Computed values

We ran PBEsol + Landauer transport on the (41-53) twin boundary in WC-type TaN (remark: the same calculation in r2SCAN missed its lab check on pure metals' clean boundaries; a lower structure may exist; sensitive to the cell, as the crystal has few channels) and found that its specific resistance is 32.6 fΩ m², its mean electron reflection probability is 58.2 % and its Landauer conductance per area is 0.01785 ×10¹⁵ S/m².